DFT results

At the DFT (PBE) level, La2NP [R-3m, no. 166] (-1.5% biaxial strain in the (0001) plane) shows a lattice constant a of 3.926 Å, a lattice constant c of 20.16 Å, a density of 5.973 g/cm³, a mean distance to the nearest neighbour of 2.767 Å, a shortest distance from P to its first shell of neighbours of 2.945 Å and a longest distance from P to its first shell of neighbours of 2.945 Å.

According to DFT (PBEsol), MnFeNiO4 [Imma] (+0.8% uniaxial strain along [100]) has a lattice constant a of 5.816 Å, a lattice constant b of 5.871 Å, a lattice constant c of 8.098 Å, a density of 5.608 g/cm³, a mean distance to the nearest neighbour of 1.911 Å and a shortest distance from Fe to its first shell of neighbours of 1.881 Å.

At the DFT (PBEsol) level, TiTaAlC [P-3m1] shows a lattice constant a of 3.054 Å, a lattice constant c of 13.76 Å, a density of 8.001 g/cm³ and a mean distance to the nearest neighbour of 2.311 Å.

At the DFT (PBEsol) level, MgSnPbBr6 [P312, no. 149] shows a lattice constant a of 7.167 Å, a lattice constant c of 6.298 Å, a density of 4.917 g/cm³, a mean distance to the nearest neighbour of 2.760 Å, a shortest distance from Pb to its first shell of neighbours of 3.005 Å and a longest distance from Pb to its first shell of neighbours of 3.005 Å.

According to DFT-LDA, Sb4SeTe5 [C2/m, no. 12] has a lattice constant a of 19.71 Å, a lattice constant b of 4.211 Å, a lattice constant c of 7.287 Å, a density of 6.660 g/cm³, a mean distance to the nearest neighbour of 2.991 Å and a β of the conventional cell of 97.06 °.

When unstrained Ti5Sn3 (Mn5Si3 type, P63/mcm) is measured, a = 8.049 Å. At the DFT (PBE) level, Ti5Sn3 [P63/mcm, no. 193] (+2.4% biaxial strain in the (0001) plane) shows a lattice constant a of 8.271 Å, a lattice constant c of 5.391 Å, a density of 6.192 g/cm³, a mean distance to the nearest neighbour of 2.791 Å, a shortest distance from Sn to its first shell of neighbours of 2.823 Å and a longest distance from Sn to its first shell of neighbours of 3.248 Å.

At the DFT (PBEsol) level, Ti4Ni4GeSi3 [Pm] shows a lattice constant a of 6.119 Å, a lattice constant b of 3.645 Å, a lattice constant c of 6.986 Å, a density of 6.214 g/cm³, a mean distance to the nearest neighbour of 2.386 Å and a β of the conventional cell of 90.27 °.

According to PBE+U, Gd3Mn2Ge3 [Cmcm, no. 63] has a lattice constant a of 4.289 Å, a lattice constant b of 10.99 Å and a lattice constant c of 14.32 Å.

At the DFT-LDA level, In3Ga2P3As2 [Imm2, no. 44] (+1.5% biaxial strain in the (010) plane) shows a lattice constant a of 4.107 Å, a lattice constant b of 4.009 Å, a lattice constant c of 29.22 Å, a density of 5.016 g/cm³, a mean distance to the nearest neighbour of 2.465 Å and a shortest distance from As to its first shell of neighbours of 2.446 Å.

At the DFT (PBE) level, SnGeSi14 [P-42m, no. 111] (-0.8% biaxial strain in the (001) plane) shows a lattice constant a of 5.510 Å, a lattice constant c of 11.17 Å, a density of 2.861 g/cm³, a mean distance to the nearest neighbour of 2.384 Å, a shortest distance from Si to its first shell of neighbours of 2.365 Å and a longest distance from Si to its first shell of neighbours of 2.542 Å.

According to DFT (PBEsol), Ag2Cd [I4/mmm, no. 139] has a lattice constant a of 3.386 Å, a lattice constant c of 9.248 Å, a density of 10.28 g/cm³, a mean distance to the nearest neighbour of 2.838 Å, a shortest distance from Cd to its first shell of neighbours of 2.857 Å and a longest distance from Cd to its first shell of neighbours of 3.386 Å.

When SiC (P63mc) is measured, a = 3.073, c = 10.115 Å (4H) and the density is 3.211 g/cm³ (4H). According to DFT (PBE), 4H-SiC [P63mc] has a lattice constant a of 3.094 Å, a lattice constant c of 10.13 Å, a density of 3.172 g/cm³, a mean distance to the nearest neighbour of 1.894 Å and a shortest distance from Si to another atom of 1.893 Å.